crystal  space group  case  theory  remark  result
a-InGaO (In:Ga = 3:1)  -  O atom (neighbours Ga at 1.88 Å (which has 4 O), Ga at 1.91 Å (4 O), In at 2.19 Å (5 O), In at 2.55 Å (6 O); 2.25 Å from the defect) at an O vacancy (charge +2; the missing O was bonded to 4 In and 1 Ga; nearest metals Ga at 2.2 Å, In at 2.2 Å, In at 2.4 Å, In at 2.5 Å and In at 2.6 Å)  LAK ΔSCF on r²SCAN geometries  not checked against measurements; a learned potential made the glass; includes a lasting rearrangement of the glass; without the cell's charged background, about 0.2 eV higher per unit of positive charge  EB(O 1s) − ⟨EB(O 1s, defect-free film)⟩ 1.13 eV
ZrO₂ in the polar orthorhombic Pca2_1 structure doped with Ge at 3.12% of cation sites and containing uncompensated O vacancies at 3.12% of O sites  -  σ = 0, single SQS configuration, Zr₃₁GeO₆₂  HSE06 hybrid DFT  not checked against measurements  cell length a 5.277 Å; b lattice parameter 5.053 Å; lattice constant c 5.095 Å
interstitial H in amorphous In-Zn oxide (In:Zn = 1:1)  -  mean over 6 sites with 1 In + 1 Zn around the site  HSE06 hybrid DFT  a learned potential made the glass; probably too shallow; leaves out levels buried in the valence band; some of its traps are shallow in r2SCAN, and may ionise in a larger cell  EKS − E_CBM for the occupied H level, q = -1 -1.57 eV
NO/NiAl(110) with mixed Al/Ni termination  -  -  optB88-vdW//rev-vdW-DF2  the same calculation in rev-vdW-DF2 missed its lab check on binding energies  harmonic-oscillator adsorption free energy at 10 Pa, 200 °C -0.85 eV; harmonic-oscillator adsorption free energy at 10 Pa, 300 °C -0.59 eV; harmonic-oscillator adsorption free energy at 10 Pa, 400 °C -0.35 eV
α-cristobalite SiO₂(101) with 4.9 Q³ silanols/nm²  -  C atom (in C5H9N2, which has no bond to the surface; bonded to H, C and N; one of 2 alike) of reacted 1,3-dimethylimidazol-2-ylidene (turned into C5H9N2 (with H from the slab, with no bond to the surface)), adsorbed at an areal density of 0.61/nm²  PBEsol ΔSCF on r²SCAN+rVV10 geometries  not checked against measurements; other products may be lower  core-level C 1s binding-energy shift (relative to C bonded to H, C and N in gaseous IMe) 1.20 eV
SiH3(NMe2) adsorbed on θ-TaN(0001), with a full layer of NH in the places of the next N  -  undissociated, 1.12 molecules/nm²  rev-vdW-DF2  not checked against measurements; an idealized termination  adsorption energy E_ads (negative = exothermic) -0.45 eV
HF₂⁻-induced cleavage in water of the Si-Cl bond of Si(OSiH₃)(OH)₂-Cl (a model cluster for SiO₂ containing Cl residues)  -  explicit solvation by 3 further H2O, 1 mol dm⁻³ etchant, by an associative mechanism  DLPNO-CCSD(T)/CBS//B3LYP-D4 plus ωB97M-V/SMD solvation  this method missed its lab check  ΔG of the reactant complex vs. separated reactants (25 °C) 6.6 kJ mol⁻¹; Gibbs free energy of the first transition state (Si-F bond formation) relative to the separated reactants at 25 °C 31.5 kJ mol⁻¹; Gibbs energy of the addition intermediate at 25 °C measured from the isolated reactants 1.8 kJ mol⁻¹; Gibbs free energy of TS2 (Si–Cl bond cleavage) relative to the separated reactants at 25 °C 7.0 kJ mol⁻¹; ΔGPC relative to isolated reactants (T = 25 °C) -49.4 kJ mol⁻¹
ZnO (wurtzite), Mg content 66.7% of cation sites  -  (0001) film, +1% biaxial strain, one Mg₃₂Zn₁₆O₄₈ SQS, single-domain  DFT-LDA  not checked against measurements  stress-form piezoelectric constant (e33) 1.98 C m⁻²; stress-form piezoelectric constant (e31) -0.69 C m⁻²; stress-form piezoelectric constant (e15) -0.40 C m⁻²; e31,f -2.28 C m⁻²
gas-phase reaction TaCl3(OiPr)2 → TaCl3(OiPr) + OiPr  -  -  ωB97M(2)//PBE0-D3(BJ)  not checked against measurements  bond strength as the dissociation enthalpy at T = 298 K 425.6 kJ mol⁻¹
H₂O* + O* → 2 OH* on the Mo(321) surface  -  -  rev-vdW-DF2  not checked against measurements  reaction energy for separately adsorbed reactants and products -0.94 eV
corundum (Al₂O₃)  -  substitutional gold on the aluminum site (AuAl), charge state -2, off-center Au, free-carrier scattering neglected, defect concentration 1×10²⁰ cm⁻³  PBEsol (partly with r²SCAN force constants) + T-matrix and Boltzmann transport  the same calculation in r2SCAN missed its lab check on dopants that give free carriers; the defect's scattering is probably a little low  in-plane (⊥ c) lattice thermal conductivity at 300 K 22.6 W/(m K); phonon thermal conductivity parallel to the c-axis at T = 300 K 23.5 W/(m K)
gas-phase dissociative electron attachment e⁻ + Cu(nacnac)(PH3) → Cu(PH3)⁻ (as loosely held pieces) + nacnac  -  nacnac: N,N'-dimethyl-2,4-pentanediiminato  B2GP-PLYP-D3(BJ)//ωB97X-D3(BJ)  not checked against measurements; spin-contaminated  thermodynamic energy threshold E_thr at 0 K 3.84 eV
amorphous TiO2 with 4.1 OH per nm²  -  reaction [C5H7O2]* + HfCl4 → Cl* + [C5H7O2]HfCl3* at a full inhibitor layer of acetylacetone (enol) (bound by Hacac + OH* → C5H7O2* + H2O; 2.0 per nm²), 1.46 nm² cell  r²SCAN+rVV10  one patch of a glass that a learned potential made  reacting Hf···O separation at the transition state 2.21 Å; reacting Cl···Ti separation at the transition state 2.60 Å; reacting Hf···Cl separation at the transition state 3.25 Å
(O₂)_i in a-GaZnO (Ga:Zn = 1:2)  -  site: beside a void, form at q = 0: triplet O₂, metal bonds: none on either O  HSE06 (relaxed in HSE06)  a learned potential made the glass; not checked against measurements, and a related check on crystals missed; one site in one model; includes a lasting rearrangement of the glass  effective U of the defect -0.26 eV
reduced-density amorphous InGaZnO₄ (ρ = 5.53 g cm⁻³)  -  O atom (neighbours Ga at 1.89 Å (which has 5 O), Zn at 1.93 Å (4 O), Zn at 1.95 Å (4 O), Zn at 2.20 Å (5 O)), melt-quench model no. 3, without defects, 1 eV smearing, energy calibration from the experimental ZnO peak position  r²SCAN with half a core hole  such values missed their lab check; a learned potential made the glass  X-ray absorption onset E_onset at the O K edge (0.25 Mb criterion) 532.87 eV; center of gravity of the O K-edge absorption from 528 to 548 eV 539.22 eV; 1st peak energy in O K-XANES (of 3 peaks) 534.9 eV; energy position of oxygen K-edge XANES peak 2 of 3 542.1 eV; energy of the 3rd of 3 absorption maxima at the oxygen K edge 545.2 eV
cassiterite (SnO₂)  -  hydrogen interstitial defect (Hᵢ), charge state +1, Cs symmetry  HSE06 at r²SCAN's lattice  -  bond length r(H–O) in the defect centre 0.982 Å; H···O distance from the defect H atom to the nearest acceptor it points toward 2.084 Å
beta-Si3N4  P63/m  interstitial C, charge +1, spin 1/2, about C1 symmetry  DD-PBE0 on HSE06 geometries  -  net unpaired spin on all carbon atoms combined 0.67 electrons; net unpaired spin on all nitrogen atoms combined 0.21 electrons; net unpaired spin on all silicon atoms combined 0.12 electrons
a-GaZnO (Ga:Zn = 5:1)  -  Ga atom (bonded to 5 O; 3.91 Å from the defect) at an O vacancy (charge +2; the missing O was bonded to 1 Ga and 2 Zn; nearest metals Ga at 2.3 Å, Zn at 2.9 Å, Ga at 2.9 Å, Zn at 2.9 Å and Ga at 3.3 Å)  LAK on r²SCAN geometries  such values missed their lab check; a learned potential made the glass  ⁷¹Ga NMR quadrupolar coupling parameter C_Q 16.9 MHz
threefold-coordinated Si atom with one dangling bond and three C neighbours, near the interface between Al₂O₃ and 4H-SiC(0001)  -  0.9 Å into the 4H-SiC from interface 1, the Si face, (0001), of 4H-SiC against Al2O3, total charge +1, reaction: Si-H + H on an anion → bare Si + H2  r2SCAN meta-GGA  one path at one site in one model; the end was held apart, and is no minimum; the H2 is bound to the site; a doubtful saddle; no saddle lies above both ends; only H's modes are counted; the same calculation in HSE06 missed its lab check  zero-point vibrational energy (ZPVE) correction to the forward barrier height, with H -0.125 eV; zero-point correction to the forward migration or reaction barrier for ²H -0.089 eV; zero-point vibrational energy correction to the reverse activation barrier, ordinary hydrogen (¹H) 0.000 eV; zero-point vibrational energy correction to the reverse activation barrier, deuterium isotope 0.000 eV; zero-point energy of the products minus that of the reactants, with hydrogen -0.125 eV; change in reaction energy due to zero-point energy, deuterated -0.089 eV
an isolated pair of neutral C and Cs atoms  -  lowest electronic state found, head-on collision, by centre-of-mass energy  scalar-relativistic MP2  not checked against measurements  internuclear separation at closest approach for E = 1000 eV 0.441 Å; internuclear separation at closest approach for E = 3000 eV 0.2786 Å
hexagonal GaN  -  interstitial aluminum (Alᵢ) diffusion, path: the lowest for long-range travel within one plane, charge +3  r2SCAN meta-GGA  it may have changed its form; not checked against measurements  migration energy at -2% biaxial strain in the (001) plane 1.276 eV; migration energy at +2% biaxial strain in the (001) plane 1.098 eV
SiMe2(NMe2)2 adsorbed on Co(0001), with a full layer of H in fcc hollows  -  undissociated, 1.19 molecules/nm²  vdW-DF2  not checked against measurements; at best metastable, as a reacted form is lower in r2SCAN+rVV10  adsorption energy E_ads (negative = exothermic) -0.58 eV
Al₂O₃/In₀.₅Ga₀.₅As(001) with the substrate ending in a cation plane  -  Al atom (bonded to 4 O at 1.85 to 1.92 Å; 2.0 Å from the defect's centre; 4.6 Å into the amorphous Al2O3 from the interface) at an O vacancy (charge 0; 4.5 Å into the amorphous Al2O3 from the interface) in a stack  HSE06 ΔSCF  atoms' shifts narrowly missed their lab check; one small model of the interface; the alloy is an ordered stand-in; the frozen core made Al's shifts 12% off in test molecules  Al 2p binding energy shift relative to the average inside the defect-free amorphous Al₂O₃ -0.22 eV
pseudomorphic Ni on bare TiC(100)  -  -  RPBE  the same calculation in r2SCAN+rVV10 missed its lab check on wetting  energy change per atom on transferring metal from its unstrained bulk to monolayer 1 (negative when it wets) 0.69 eV; incremental formation energy per atom of layer 2 vs. unstrained bulk metal -0.01 eV; incremental formation energy per atom of layer 3 vs. unstrained bulk metal -0.03 eV; formation energy of the first monolayer per unit area, from the bulk metal and the bare substrate 1.19 J m⁻²; average energy per atom to desorb the whole first monolayer as free atoms 3.44 eV
a-MoO₃ surface (4.1 OH nm⁻²) representing the native oxide of molybdenum  -  reaction O-H* + Ru(C6H6)(chd) → O-Ru(C6H6)(chd·H)* (Ru(C6H6)(chd) = (benzene)(1,3-cyclohexadiene)ruthenium), 10 Pa gas pressure, 1.46 nm² cell  transition-state theory on rev-vdW-DF2//r²SCAN+rVV10  this method missed its lab check on sticking probabilities; a lower path may exist; from a constrained structure, not a true saddle; its electronic state is in doubt; one patch of a glass that a learned potential made; the product can fall back, so it assumes a further step that takes 1 s; with estimated vibrations  log10 of the site-normalised net rate (s⁻¹) at 150 °C, parallel reactions not considered -4.8; log10 of the site-normalised net rate (s⁻¹) at 250 °C, parallel reactions not considered -3.3; log10 of the site-normalised net rate (s⁻¹) at 350 °C, parallel reactions not considered -4.2; log10 of the site-normalised net rate (s⁻¹) at 450 °C, parallel reactions not considered -5.7
dissociation of [VOCl(H₂O)₄]⁺ into [VOCl(OH)(H₂O)₂], H₂O and H⁺ in water  -  -  LC-ωPBE-D3(BJ)/SMD//B3LYP-D4 with no outer waters and a literature proton hydration energy  the same calculation in ωB97M-V/SMD missed its lab check; the method's mean absolute error on like measurements is 4.1 log units  acidity constant pK_a at 25 °C 2.2
acidic hydrolysis of Ge(OH)₃-Cl with H₃O⁺ in aqueous solution (Ge–Cl bond scission)  -  explicit solvation by 3 further H2O, 1 mol dm⁻³ etchant, by an associative mechanism  PBE0-D3(BJ)/SMD//B3LYP-D4  this method missed its lab check; probably too high, as the hydronium must stay beside the bond  Gibbs free energy barrier at 25 °C (largest rise from the reactants or any preceding minimum) 76.3 kJ mol⁻¹; decadic logarithm of the Eyring–Polanyi rate per bond in s⁻¹ at 25 °C with etchant at 1 mol dm⁻³ -0.6
a-InZnO (In:Zn = 2:1)  -  O atom (bonded to 4 In at 2.12 to 2.22 Å), pristine, quenched model 1  r2SCAN meta-GGA  such values missed their lab check; a learned potential made the glass  ¹⁷O quadrupolar coupling constant C_Q -2.51 MHz; EFG tensor asymmetry 0.56
amorphous-phase Ga₂O₃  -  O atom (neighbours Ga at 1.95 Å (which has 3 O), Ga at 1.97 Å (5 O), Ga at 2.00 Å (4 O), Ga at 2.10 Å (5 O); 2.22 Å from the defect) at an O vacancy (charge 0; the missing O was bonded to 3 Ga; nearest metals Ga at 1.6 Å, Ga at 1.6 Å, Ga at 1.9 Å, Ga at 3.4 Å and Ga at 3.5 Å), broadening of 1 eV, energy axis shifted so the ZnO peak matches experiment  LAK with a full core hole on r²SCAN geometries  such values missed their lab check; a learned potential made the glass  X-ray absorption onset E_onset at the O K edge (0.25 Mb criterion) 532.02 eV; center of gravity of the O K-edge absorption from 528 to 548 eV 538.93 eV; 1st peak energy in O K-XANES (of 4 peaks) 534.3 eV; energy position of oxygen K-edge XANES peak 2 of 4 535.9 eV; energy of the 3rd of 4 absorption maxima at the oxygen K edge 538.0 eV; O K-edge XANES peak energy (peak 4 of 4) 541.6 eV
the gas-phase dissociation PbI2 → PbI + I  -  -  ωB97M-V//ωB97X-D3(BJ)  not checked against measurements  BDE at 0 K 2.17 eV
h-BN-like Al₀.₇₅Sc₀.₂₅N with 8.33% B substitution on the cation sublattice, layers constrained to be planar  -  -3% biaxial strain relative to the wurtzite phase's (0001) plane, one Al₃₂Sc₁₂B₄N₄₈ SQS cell  r²SCAN+rVV10  not checked against measurements  cell length a 3.110 Å; lattice constant c 4.781 Å
the aqueous cleavage of the Si-C bond of Si(CH3)2(OH)-CH3 (a cluster model of a low-k organosilicate) by water  -  3 further explicit waters, in pure water, dissociative path  ωB97M-V/SMD//B3LYP-D4  this method missed its lab check; the change with temperature is unreliable  Gibbs free energy barrier at 80 °C (largest rise from the reactants or any preceding minimum) 215.3 kJ mol⁻¹; lg(k/s⁻¹) per bond from Eyring theory in pure H2O at 80 °C -19.0; Gibbs free energy barrier at 160 °C (largest rise from the reactants or any preceding minimum) 229.4 kJ mol⁻¹; lg(k/s⁻¹) per bond from Eyring theory in pure H2O at 160 °C -14.7